At the DFT (PBE) level, orthorhombic Ni3Au2Cd3 [Pmmm, No. 47] (biaxial ε_∥ = -0.8%, (001) plane) shows a lattice parameter a of 3.870 Å, a unit-cell parameter b of 4.011 Å, a cell parameter along the c axis of 8.211 Å, a calculated density of 11.82 g cm⁻³, an avg. NN distance r_NN of 2.748 Å and a shortest Ni–X distance (X in the first shell) of 2.724 Å.

At the DFT (PBE) level, cubic Sc6Fe16Ge7 [Fm-3m, No. 225] shows a lattice parameter a of 11.68 Å.

According to DFT (PBEsol), orthorhombic K2LiVS4 [Fddd, No. 70] (biaxial ε_∥ = -1%, (001) plane) has a lattice parameter a of 5.706 Å, a unit-cell parameter b of 12.46 Å, a cell parameter along the c axis of 22.10 Å, a calculated density of 2.234 g cm⁻³, an avg. NN distance r_NN of 2.451 Å and a shortest V–X distance (X in the first shell) of 2.147 Å.

At the DFT (PBEsol) level, GeMoO5 [Pmn21] (+3% uniaxial strain along [010]) shows a lattice parameter a of 3.693 Å, a unit-cell parameter b of 3.796 Å, a cell parameter along the c axis of 12.47 Å, a calculated density of 4.722 g cm⁻³, an avg. NN distance r_NN of 1.836 Å and a shortest Ge–X distance (X in the first shell) of 1.868 Å.

According to DFT (PBE), LaNiHgSi [Cmmm] has a lattice parameter a of 4.238 Å, a unit-cell parameter b of 17.83 Å, a cell parameter along the c axis of 4.414 Å, a calculated density of 8.488 g cm⁻³, an avg. NN distance r_NN of 2.595 Å and a shortest Si–X distance (X in the first shell) of 2.232 Å.

At the rev-vdW-DF2 level, trigonal GeBi2Sb2Te7 [P-3m1, No. 164] (biaxial ε_∥ = +3%, (0001) plane) shows a lattice parameter a of 4.481 Å, a cell parameter along the c axis of 23.13 Å, a calculated density of 6.716 g cm⁻³, an avg. NN distance r_NN of 3.092 Å, a shortest Ge–X distance (X in the first shell) of 3.057 Å and a longest Ge–neighbour distance in the first coordination sphere of 3.057 Å.

At the DFT (PBE) level, rhombohedral CuGaO2 (copper gallium oxide) [R3m, No. 160] (at 1.5 gigapascals) shows a lattice parameter a of 3.281 Å, a cell parameter along the c axis of 15.90 Å, a calculated density of 5.554 g cm⁻³, an avg. NN distance r_NN of 1.919 Å, a shortest Ga–X distance (X in the first shell) of 1.859 Å and a longest Ga–neighbour distance in the first coordination sphere of 1.980 Å. Experimentally, CuGaO2 (R-3m) at ambient pressure has a density of 6.034 g/cm³ (X-ray).

At the r2SCAN meta-GGA level, calcite calcium carbonate shows a lattice parameter a of 5.021 Å, a cell parameter along the c axis of 16.96 Å, a calculated density of 2.693 g cm⁻³, an avg. NN distance r_NN of 1.506 Å, a shortest O–X distance (X in the first shell) of 1.291 Å and a longest O–neighbour distance in the first coordination sphere of 1.291 Å. When it is measured, a = 4.99, c = 17.04 Å (calcite) and the density is 2.71 g/cm³ (calcite, at STP).

At the DFT (PBEsol) level, monoclinic SiSe2 (silicon diselenide) [C2, No. 5] (biaxial ε_∥ = -1%, (001) plane) shows a lattice parameter a of 8.610 Å, a unit-cell parameter b of 9.973 Å, a cell parameter along the c axis of 8.596 Å, a calculated density of 3.413 g cm⁻³, an avg. NN distance r_NN of 2.289 Å and a shortest Si–X distance (X in the first shell) of 2.272 Å. Experiment gives unstrained SiSe2 (phase not stated) a density of 3.665 g/cm³.

At the DFT (PBE) level, trigonal Ga2AlN3 [P3m1, No. 156] shows a lattice parameter a of 3.188 Å, a cell parameter along the c axis of 15.52 Å, a calculated density of 5.067 g cm⁻³ and an avg. NN distance r_NN of 1.936 Å.

According to r2SCAN meta-GGA, orthorhombic GeC (germanium carbide) [Pmma, No. 51] has a lattice parameter a of 3.158 Å, a unit-cell parameter b of 3.246 Å, a cell parameter along the c axis of 9.559 Å, a calculated density of 5.737 g cm⁻³ and an avg. NN distance r_NN of 1.923 Å.

According to DFT (PBEsol), orthorhombic ZrTaW2Si8 [C222, No. 21] (under uniaxial strain of -1% in the [100] direction) has a lattice parameter a of 8.327 Å, a unit-cell parameter b of 8.645 Å, a cell parameter along the c axis of 4.741 Å, a calculated density of 8.414 g cm⁻³, an avg. NN distance r_NN of 2.534 Å and a shortest Ta–X distance (X in the first shell) of 2.566 Å.

According to DFT (PBEsol), trigonal In2NAs [P3m1, No. 156] has a lattice parameter a of 3.857 Å, a cell parameter along the c axis of 6.577 Å, a calculated density of 6.243 g cm⁻³ and an avg. NN distance r_NN of 2.286 Å.

According to DFT (PBEsol), Ga3Sb2As [P3m1] (+0.75% biaxial strain in the (0001) plane) has a lattice parameter a of 4.260 Å, a cell parameter along the c axis of 10.31 Å, a calculated density of 5.406 g cm⁻³, an avg. NN distance r_NN of 2.562 Å, a shortest As–X distance (X in the first shell) of 2.468 Å and a longest As–neighbour distance in the first coordination sphere of 2.564 Å.

At the PBE+U level, trigonal K2Ni4O7 [P-31m, No. 162] shows a lattice parameter a of 5.154 Å and a cell parameter along the c axis of 6.775 Å.

According to DFT (PBEsol), trigonal Zn3PSb [P3m1, No. 156] (at 2 gigapascals) has a lattice parameter a of 3.924 Å, a cell parameter along the c axis of 6.829 Å, a calculated density of 6.362 g cm⁻³, an avg. NN distance r_NN of 2.503 Å and an average distance from the Zn site to its first coordination shell of 2.702 Å.